formula & system & functional & length of the newly formed Ti–O bond in the product [Å] \\
\hline
hydroxylated monoclinic ZrO2(-111) surface bearing 4.5 bridging OH per nm² & reaction O-Ti(NMe2)3* + H2O → O-Ti(NMe2)2(OH)* + HNMe2 (co-reactant's ligand exchange; following O-H* + Ti(NMe2)4 → O-Ti(NMe2)3* + HNMe2; the grafted Ti is bonded to two O of the surface), A_cell = 1.33 nm² & r²SCAN+rVV10 & 1.86 \\